Computed values

## Si(111), with one Cl on each top Si atom, C atom (in C4H10AlO; bonded to 3 H and C; one of 2 alike) of reacted AlMe2(OiPr) (split into C4H10AlClO (with Cl from the slab, with no bond to the surface) and CH3 (on Si)), coverage 0.87 per nm²
HSE06 ΔSCF on r2SCAN+rVV10 geometries results
remark: its lab check passed, but had no case like this; other products may be lower
C 1s BE (vs. E$_{vac}$ of the adsorbate-free surface, one-point calibration to experiment): 289.58 eV

## the gas-phase ligand exchange Cu(hfac)(cod) + BH3 → CuH(cod) + BH2OC(CF3)(CHC(CF3)(O)), cod: 1,5-cyclooctadiene, hfac: hexafluoroacetylacetonate
transition-state theory with Eckart tunneling on PW6B95-D3(BJ)//ωB97X-D3(BJ) results
remark: not checked against measurements
log10 of the high-pressure-limit rate constant (cm³ molecule⁻¹ s⁻¹) at 100 °C: -24.1
log10 of the high-pressure-limit rate constant (cm³ molecule⁻¹ s⁻¹) at 200 °C: -21.8
log10 of the high-pressure-limit rate constant (cm³ molecule⁻¹ s⁻¹) at 300 °C: -20.3
log10 of the high-pressure-limit rate constant (cm³ molecule⁻¹ s⁻¹) at 400 °C: -19.3

## hydroxylated (0001) surface of α-Al$_{2}$O$_{3}$ with a bridging OH density of 15.3 nm⁻², reaction O-H* + O-Co(C5H5)* → (O)2Co* + CpH (later ligand exchange; following O-H* + CoCp2 → O-Co(C5H5)* + CpH; the grafted Co is bonded to one O and two OH of the surface), 1.37 nm² supercell
ωB97M-V//r2SCAN+rVV10 results
remark: r2SCAN+rVV10 missed its lab check on barriers; a spin crossing wasn't calculated; the path ends above the lowest product, and the step's own rise may be far lower; the reference surface isn't in its lowest form; the surface rearranged as it relaxed
effective energy barrier including the desorption step (largest climb from any state to any later state): 2.66 eV

## gaseous Ti(NMe2)2(OH), name: bis(dimethylamido)(hydroxo)titanium
G0W0@ωB97X-D3(BJ)//ωB97X-D3(BJ) results
remark: not checked against measurements
BE of occupied level 7 (levels counted from the highest, degeneracies grouped): 11.4 eV
BE of occupied level 8 (levels counted from the highest, degeneracies grouped): 11.7 eV
BE of occupied level 9 (levels counted from the highest, degeneracies grouped): 12.8 eV
BE of occupied level 10 (levels counted from the highest, degeneracies grouped): 13.1 eV
BE of occupied level 11 (levels counted from the highest, degeneracies grouped): 13.7 eV
BE of occupied level 12 (levels counted from the highest, degeneracies grouped): 14.9 eV

## polar orthorhombic (Pca21) ZrO$_{2}$ with Er on 6.25% of the cation sites and compensating vacancies on 1.56% of the O sites, (001) thin film, in-plane biaxial strain +2%, one Zr$_{30}$Er$_{2}$O$_{63}$ quasirandom supercell, homogeneous ferroelectric switching along the polar/spacer layer-exchange path
HSE06 on r2SCAN+rVV10 geometries results
remark: not checked against measurements; the path passes a structure below both polar states; probably an upper bound; may be too low, as this method's own top may lie elsewhere
polarization reversal barrier: 3.4 meV per formula unit

## clean RuAl(110) surface, ordered monolayer of the sulfonic acid C10H5F17O3S (R-SO3H → RSO3* + ½ H2, R = 1H,1H,2H,2H-perfluorodecyl), surface density 3.19 molecules per nm², 2 in each cell
rev-vdW-DF2 results
remark: this kind of calculation missed its lab check; r2SCAN+rVV10's magnetism here may be an artefact
monolayer thickness d between the uppermost atoms of the uncoated substrate and of the molecules, neglecting H: 14.4 angstrom

## diamond-cubic germanium, $\mathrm{Co_{Ge}}$, at the measured lattice, charge -1, spin 1, about C3v symmetry, nucleus: Ge with 4 Ge at 2.45 to 2.47 Å, 3.97 Å from the atom with the most spin, mean of 3 alike
r2SCAN on HSE06 geometries results
remark: sensitive to the k-mesh
net unpaired spin inside the atomic Voronoi polyhedron: 0.002 electrons

## cubic AuAl$_{2}$ (purple plague) (Fm$\bar{3}$m, No. 225), V_Al–Ar complex, 4 Au and 6 Al around Ar, counting the energy to form the vacancy, Ar dissolved from its own gas, removed Al placed in a pure Al reservoir
r²SCAN results
remark: not checked against measurements
heat of solution without zero-point correction: 5.50 eV
ZPE-corrected solution energy: 5.53 eV

## zinc-blende ZnSe, ($\mathrm{H_{i}}$ + $\mathrm{H_{i}}$) complex, charge 0, D2d symmetry, local vibrational mode: the 3rd highest of 3, mainly a rattling of the whole H2 molecule
PBEsol at r2SCAN's lattice results
harmonic mode frequency ω (64-site supercell, Brillouin zone sampled at one point): 578 cm⁻¹

## reaction AlH3(N(CH3)3)* → AlH2(N(CH3)3)* + H* on Al-terminated Al3Ta(110) precovered with 8.6 CH3O per nm², supercell area of 1.4 nm²
r2SCAN+rVV10//rev-vdW-DF2 results
remark: the same calculation in rev-vdW-DF2 missed its lab check on clean surfaces' barriers; the layer has a lower arrangement that the search missed; the surface itself rearranges; the layer rearranges into a higher form than its reference, and a lower one may exist; only an estimate, as no saddle converged; it binds differently on the clean surface; the clean surface's value is doubtful
ΔE$_{a}$,app (covered − clean), with gas-phase reference states: 1.78 eV

## reactant adduct in the vapor-phase protolysis step Ta(NH$_{2}$)$_{3}$I$_{2}$ + NH$_{3}$ → Ta(NH$_{2}$)$_{4}$I + HI, S = 0
ωB97X-D3(BJ) results
Ta-I bond length (bond that breaks during the reaction): 2.79 angstrom
Mayer bond index of the Ta-I bond that the reaction cleaves: 0.88
H-N bond length (bond that breaks during the reaction): 1.02 angstrom
Mayer bond index of the H-N bond that the reaction cleaves: 0.96
d(Ta–N) for the bond formed by the reaction: 2.36 angstrom
bond order (Mayer) of the Ta–N bond formed on going from reactants to products: 0.41

## HfS2 (P-3m1) with Cl on 2.08% of the S sites (6.2×10²⁰ cm⁻³), bulk layered crystal, periodic array of neutral dopants, at the undoped r2SCAN+rVV10 lattice, no spin-orbit coupling
LAK on r2SCAN+rVV10 geometries results
remark: the same calculation in HSE06 missed its lab check
m*$_{opt}$ (undoped host, rigid bands, same electron concentration): 0.730 mₑ
bare plasma frequency ω$_{p}$ of the pristine host under rigid-band n-type doping to the same carrier density: 1.08 eV

## a Ge vacancy near the interface of SiO2 on relaxed Si0.25Ge0.75(001), 9.0 Å into the Si0.25Ge0.75 from interface 2, at a site bonded to 3 Ge + 1 Si
HISS results
remark: one site in one model; a nearby site is lower; a lower state of another sort isn't counted; not converged with the cell's size; the same calculation in HSE06 missed its lab check
disproportionation energy U_eff for 2 D^q → D^(q+1) + D^(q−1), q = 0: 0.24 eV
disproportionation energy U_eff for 2 D^q → D^(q+1) + D^(q−1), q = -1: 0.42 eV
disproportionation energy U_eff for 2 D^q → D^(q+1) + D^(q−1), q = -2: 0.32 eV

## beta-gallium oxide, ($\mathrm{F_{O}}$ + $\mathrm{Li_{Ga}}$) complex, charge +2, spin 3/2, on the Ga site with 4 O at a mean 1.84 Å and the O site with 4 Ga at a mean 2.01 Å, about Cs symmetry, nucleus: Ga with 6 O at 1.93 to 2.06 Å, 2.02 Å from the atom with the most spin, mean of 2 alike
DD-PBE0 on HSE06 geometries results
remark: the ground state is unsure
C$_{Q}$(⁶⁹Ga): 13.1 MHz
net unpaired spin inside the atomic Voronoi polyhedron: -0.007 electrons

## tetragonal (P42/nmc) HfO2 with Mg on 6.25% of the cation sites and compensating vacancies on 3.12% of the O sites, clamped to the polar phase's (111) plane at -2% biaxial strain, in its own lowest orientation, one quasi-random Hf30Mg2O62 cell
LDA results
remark: the same calculation in r2SCAN+rVV10 missed its lab check; the tetragonal cell is distorted, and is tetragonal only on average
ΔE relative to the polar Pca2_1 film: -0.8 meV per formula unit

## amorphous In-Ga-Zn oxide (In:Ga:Zn = 1:2:1), In atom (neighbours O at 2.08, 2.12, 2.22, 2.26 and 2.34 Å; nearest metal Ga at 2.98 Å; 3.16 Å from the defect) at an O vacancy holding one H (charge 0; as H on metal; the missing O was bonded to 2 In and 1 Ga; nearest metals Ga at 2.0 Å, In at 2.1 Å, In at 2.2 Å, In at 3.2 Å and Zn at 3.3 Å)
HSE06 on r2SCAN geometries results
remark: not checked against measurements; a learned potential made the glass; it may ionize in a larger cell; this method's Ga and In couplings were 30 to 70% too small in two measured radicals; the isotropic part lacks core polarization; this form is never the stable one in HSE06
¹¹⁵In Fermi contact hyperfine coupling: 1126 MHz
principal ¹¹⁵In hyperfine coupling constant of least magnitude: 1104 MHz
A$_{mid}$(¹¹⁵In) (hyperfine principal value of intermediate magnitude): 1105 MHz
principal value of A(¹¹⁵In) with the largest magnitude: 1169 MHz

## cubic Ta (tantalum) (Im$\bar{3}$m, No. 229), Mo randomly substituted for Ta, mean over directions with stationary atoms, 12.0 defects for every 100 sites of the host lattice
PBEsol + Kubo-Greenwood results
remark: spin-orbit coupling, which is left out, would probably raise it
electrical resistivity in the T → 0 limit: 7.6 μΩ·cm
residual resistivity per unit defect concentration: 0.63 μΩ cm per % of sites

## wurtzite beryllium oxide, ($\mathrm{B_{Be}}$ + $\mathrm{B_{Be}}$) complex, charge -1, C1 symmetry, local vibrational mode: the only one, shared by the defect's B and B
PBEsol at r2SCAN's lattice results
remark: its lab check passed, but had no case like this
wave number within the harmonic approximation: 1191 cm⁻¹

## amorphous In-Ga-Zn oxide (In:Ga:Zn = 1:3:6), O atom (bonded to 3 Ga and 1 Zn; 2.49 Å from the defect) at an O vacancy with one H 3.7 Å away (charge -1; as H on metal; the missing O was bonded to 1 Ga and 3 Zn; the metals nearest to the vacant site are Ga at 1.3 Å, Ga at 1.7 Å, Zn at 2.3 Å, Zn at 3.3 Å and Zn at 3.4 Å)
HSE06 on r2SCAN geometries results
remark: such values missed their lab check; a learned potential made the glass; metals trap two of the electrons, and in HSE06 such forms are almost never as stable as charge +1
electric quadrupole coupling constant C_Q of the O-17 nucleus: 3.02 MHz

## 4H-silicon carbide, $\mathrm{Er_{Si}}$, 4H polytype, quasi-cubic Si site, q = +1, spin moment 2 μ$_{B}$, without phonon-carrier scattering, isotropic average
r2SCAN + T-matrix and Boltzmann transport results
remark: this method missed its lab check on dopants that give free carriers; the defect's scattering is probably a little low; leaves out scattering by the defect's spin or reorientation; rough, as it's largely extrapolated to long waves; rough, as its electronic state depends on the k-points; sensitive to a small gap between the defect's levels
κ$_{L}$ at room temperature with 1 × 10²¹ defects/cm³: 31.9 W/(m·K)

## tetragonal IrO$_{2}$ (iridium oxide) (P4$_{2}$/mnm, No. 136), $\mathrm{Cr_{i}}$
r²SCAN results
partial charge on chromium from Bader analysis: 1.61 e
Cr site moment, m(Cr): 2.09 μ_B
defect relaxation volume: 12.4 Å^3
d$_{min}$(Cr-O): 1.88 angstrom

## uncovered (110) face of molybdenum, band of the in-plane vibration of H bonded to three Mo (mixed with the up-and-down vibration of H bonded to three Mo; the lower in wavenumber of 2 such; one mode per cell) at the reacting site after the step AlHMe2 → AlMe2* + H*, 1.1 nm² surface cell
r2SCAN+rVV10 results
remark: such values missed their lab check in r2SCAN+rVV10; the product may have lower forms
wave number (harmonic): 679 cm⁻¹
ω$_{harm}$ (D in place of H): 484 cm⁻¹

## hexagonal La2O3 (P-3m1), Sn on La's site, charge 0, spin 1/2, about C3v symmetry, nucleus: La with 7 O at 2.35 to 2.71 Å, 3.63 Å from the atom with the most spin, mean of 3 alike
PBEsol on HSE06 geometries results
remark: this charge is never the stable one
net unpaired spin inside the atomic Voronoi polyhedron: 0.004 electrons

## orthorhombic RhSi (rhodium silicide) (Pnma, No. 62), free-standing (001) slab, 1.91 nm thick,, 24 atomic planes, both surfaces ending in Si 0.93 Å above the adjacent Rh plane as cut
RPBE on rescaled r2SCAN geometries results
density of states at the Fermi level: 0.305 states/(eV atom)

## amorphous In-Zn-O with In:Zn = 1:5, O atom (bonded to 2 In and 2 Zn at 1.95 to 2.44 Å), quenched structure 6, no defects
LAK on r2SCAN geometries results
remark: such values missed their lab check; a learned potential made the glass
electric quadrupole coupling constant C_Q of the O-17 nucleus: -2.08 MHz

## Si4O5N2 on Si(001), Si dangling bond (backed by three Si, a model of the Pb1 centre) with Sb in place of the Si near the interface, 1.1 Å into the Si from interface 2
HSE06 results
remark: one site in one model; a metastable level; this method missed its lab check
ε(+2/+1) − E$_{VBM}$, Si: 0.15 eV

## reconstruction of clean monoclinic HfO$_{2}$(001) in which 2 Cl were then put in place of O at 2.8 per nm², recoil ejection of HfCl2 from the surface, Hf at z$_{top}$ − 2.27 Å (z$_{top}$ = highest atom), HfCl$_{2}$ kicked as one unit along the outward normal with its shared ligands, bonded to the surface via 3 Hf-O and 2 Cl-Hf, A = 1.06 nm², T = 0 K, 11.56 eV recoil, single trajectory, fragment = kicked atoms + ligands that went with them − any that came off
r2SCAN molecular dynamics results
remark: may be off, as the trajectory didn't conserve energy well
departing fragment's kinetic energy normal to the surface at 20.04 fs: 9.58 eV
departing fragment's kinetic energy normal to the surface at 38.04 fs: 6.88 eV
departing fragment's kinetic energy normal to the surface at 62.04 fs: 4.22 eV
departing fragment's kinetic energy normal to the surface at 92.04 fs: 2.85 eV
departing fragment's kinetic energy normal to the surface at 131.04 fs: 1.65 eV
departing fragment's kinetic energy normal to the surface at 182.04 fs: 0.95 eV

## Si$_{3}$H$_{8}$* → SiH$_{3}$SiHSiH$_{3}$* + H* on Si-terminated C54-TiSi$_{2}$(111) with preadsorbed CH$_{3}$CH(CH$_{3}$)O at 4.4 nm⁻², supercell area of 1.36 nm²
harmonic transition-state theory on RPBE//rev-vdW-DF2 results
remark: the layer has a lower arrangement that the search missed; the surface itself rearranges; counts from the reactant's rearranged layer; the top may be too high, as its layer is in a higher form than the reactant's; the search may have missed a lower arrangement of the layer
log₁₀ of the reaction probability per gas-surface collision at 300 °C, without blocking by the layer: -36.4

## fluorinated ZnO(10$\bar{1}$0) surface of wurtzite, 11.9 F per nm², surface F atom (bonded to Zn, and to Ta of the adsorbate; 1.0 Å below the adsorbate-free surface's top heavy atom) beside reacted TaCl5 (split into Cl4Ta (on F, O and Zn) and Cl (on Zn)), adsorption density 0.75 nm⁻²
r2SCAN on r2SCAN+rVV10 geometries results
remark: the surface is metastable, as it has a lower form; other products may be lower
Bader atomic charge q(F) in the electronic ground state: -0.71 e
Bader charge on core-ionised F, counting the hole's positive charge: -0.03 e

## hydrogen interstitial defect in a-In-Sc-O, In/Sc = 5/1, Fermi level at the conduction band edge, relative to ½H$_{2}$
HISS results
remark: a learned potential made the glass; not checked against measurements; some of its traps are shallow in r2SCAN, and may ionise in a larger cell
standard deviation of the site-dependent formation energy for the charge state q = -1: 0.46 eV

## amorphous multicomponent oxide with In, Ga and Zn cations in a mole ratio of 2:1:3, O atom (bonded to 4 In at 2.14 to 2.48 Å), quenched structure 5, no defects
LAK on r2SCAN geometries results
remark: such values missed their lab check; a learned potential made the glass
electric quadrupole coupling constant C_Q of the O-17 nucleus: -3.17 MHz

## surface reaction of adsorbed Zr(C$_{2}$H$_{5}$)Br$_{3}$ with adsorbed H, giving adsorbed ZrBr$_{3}$ and C$_{2}$H$_{6}$, on the Al-terminated (110) face of D0₂₃-type ZrAl$_{3}$
harmonic transition-state theory on rev-vdW-DF2 results
remark: this method missed its lab check on barriers
common logarithm of the rate constant of the forward reaction in s⁻¹ per site, at 200 °C and unit coverages: 4.8
common logarithm of the rate constant of the forward reaction in s⁻¹ per site, at 300 °C and unit coverages: 6.4
common logarithm of the rate constant of the forward reaction in s⁻¹ per site, at 400 °C and unit coverages: 7.5
log10 of the reverse rate constant in s⁻¹ at 300 °C, per site at unit coverages: 6.4